We ran RPBE at r²SCAN's lattice on Al on La's site next to interstitial H in hexagonal La2O3 (P-3m1) (charge +1, C1 but nearly Cs symmetry, local vibrational mode: the 2nd highest of 7, a bend or wag of H across its bond to O) and found that its harmonic vibrational wavenumber is 858 cm-1.

We ran r²SCAN+rVV10 on H-terminated Si0.5Ge0.5(100)-(2×1) (one H per dimer atom) after adsorption of 13.1 O atoms/nm² (1.23 nm² cell) (remark: a rebuilt layer, which a real surface needn't reach; one random arrangement of the alloy) and found that its mean QTAIM (Bader) atomic charge in the starting surface, surface Ge subsequently bonded to 1 added O is 0.11 e.

We ran DD-PBE0 on HSE06 geometries on the N(O)–Ca(Al) complex in corundum (alumina) (charge +1, spin 1/2, about C1 symmetry, nucleus: O with 1 N at 1.42 Å and 2 Al at 1.87 to 2.07 Å, 1.42 Å from the atom with the most spin) (remark: this charge is never the stable one) and found that its isotropic ¹⁷O hyperfine constant A_iso is -9.87 MHz, its electron–nuclear dipolar coupling constant T for ¹⁷O (A∥ = A_iso + 2T) is -15.4 MHz, its electric quadrupole interaction constant eQV_zz/h of O-17 is -14.0 MHz and its N↑ − N↓ in the atom's Voronoi cell is 0.068 electrons.

We ran DFT (r2SCAN) on La diffusing by the vacancy mechanism in cubic AlMo3 (Pm-3n) (on Mo's site, paired with a vacancy of Mo) (remark: not checked against measurements) and found that its impurity–vacancy binding energy (positive if attractive) is 3.02 eV.

We ran harmonic transition-state theory on r²SCAN+rVV10//rev-vdW-DF2 on the dissociation of adsorbed NH3 into NH2* and H* on Ir(111) bearing 1.9 hexafluoroacetylacetonate per nm² (1.61 nm² cell, hfac: hexafluoroacetylacetonate) (remark: the same calculation in rev-vdW-DF2 missed its lab check on clean surfaces' barriers) and found that its decadic logarithm of the forward rate coefficient in s⁻¹ at 200 °C is -2.6, its decadic logarithm of the forward rate coefficient in s⁻¹ at 300 °C is 0.1 and its decadic logarithm of the forward rate coefficient in s⁻¹ at 400 °C is 2.1.

We ran DFT (r2SCAN) on a Ga atom (bonded to 5 O at 1.86 to 2.10 Å) in amorphous In-Ga-Zn-O (In:Ga:Zn = 1:3:2) (defect-free, quenched sample 6) (remark: such values missed their lab check; a learned potential made the glass) and found that its ⁷¹Ga C_Q is -16.4 MHz and its quadrupolar asymmetry is 0.60.

We ran transition-state theory with Eckart tunneling on ωB97M-V//ωB97X-D3(BJ) on Ir(EtCp)(CO)2 + NH2 → Ir(cyclo[C(CH2CH2)CHCHCHCH])(CO)2 + NH3 in the gas phase (remark: not checked against measurements) and found that its log₁₀ of the second-order rate constant (cm³ molecule⁻¹ s⁻¹) in the infinite-pressure limit at 100 °C is -17.4, its log₁₀ of the second-order rate constant (cm³ molecule⁻¹ s⁻¹) in the infinite-pressure limit at 200 °C is -16.8, its log₁₀ of the second-order rate constant (cm³ molecule⁻¹ s⁻¹) in the infinite-pressure limit at 300 °C is -16.3 and its log₁₀ of the second-order rate constant (cm³ molecule⁻¹ s⁻¹) in the infinite-pressure limit at 400 °C is -15.9.

We ran HSE06 on r²SCAN geometries on an In atom (neighbours O at 2.08, 2.11, 2.14, 2.17 and 2.20 Å; nearest metal Zn at 3.06 Å; 4.86 Å from the defect) at an O vacancy with one H 2.7 Å away (charge 0; as H on metal; the missing O was bonded to 2 In and 2 Zn; the metals nearest to the vacant site are In at 2.0 Å, Zn at 2.0 Å, In at 2.2 Å, Zn at 2.7 Å and Ga at 3.6 Å) in amorphous In-Ga-Zn-O (In:Ga:Zn = 5:1:6) (remark: a learned potential made the glass; this form is never the stable one in HSE06) and found that its s-orbital spin population in the atom's PAW sphere is 0.001 electrons, its p-orbital spin population in the atom's PAW sphere is 0.001 electrons and its d contribution to the atomic spin moment inside the PAW sphere is 0.000 electrons.

When an O atom (neighbours Ga at 1.80 Å (which has 4 O), Zn at 1.88 Å (4 O), Zn at 2.03 Å (5 O); 2.35 Å from the defect) at interstitial H (charge -1; as H on metal; nearest metals Ga at 1.6 Å, Zn at 1.7 Å, Zn at 2.8 Å, Ga at 3.1 Å and Zn at 3.4 Å) in amorphous Ga-Zn oxide (Ga:Zn = 1:2) is calculated with HSE06 ΔSCF on r²SCAN geometries (remark: not checked against measurements; a learned potential made the glass; usually not the lowest form at this charge; includes a lasting rearrangement of the glass; without the cell's charged background, about 0.2 eV higher per unit of positive charge), the E_B(O 1s) − ⟨E_B(O 1s, defect-free film)⟩ is -0.59 eV.

We ran DFT (r2SCAN) on interstitial C paired with Si substituting for Mo in cubic molybdenum (Im-3m) (108-site supercell) (remark: not checked against measurements; the interaction reaches far, so further shells and periodic images may matter) and found that its E_bind for the most energetically favourable geometry found (positive if bound) is 0.668 eV.

When an In atom (bonded to 6 O at 2.08 to 2.45 Å) in amorphous indium gallium oxide with an atomic In:Ga ratio of 3:1 (defect-free, quenched sample 7) is calculated with DFT (r2SCAN) (remark: such values missed their lab check, which had only other elements; a learned potential made the glass; the sign means little, as η is near 1), the quadrupole coupling constant C_Q of ¹¹⁵In is -229 MHz and the quadrupolar asymmetry is 0.95.

We ran harmonic transition-state theory on r²SCAN+rVV10//rev-vdW-DF2 on the reaction CH3OH* → CH2OH* + H* on Si/Ti-terminated C54-TiSi2(131) (axes a < b < c) (remark: the same calculation in rev-vdW-DF2 missed its lab check on barriers; the barrier may be too low, as DFT didn't follow the whole path) and found that its decadic logarithm of the forward rate coefficient in s⁻¹ at 200 °C is 1.3, its decadic logarithm of the forward rate coefficient in s⁻¹ at 300 °C is 3.1, its decadic logarithm of the forward rate coefficient in s⁻¹ at 400 °C is 4.3, its base-10 logarithm of the per-site reverse rate constant in s⁻¹ at 300 °C and unit coverages is 6.1 and its log10 of the reaction probability per gas-surface collision at 300 °C is -0.9.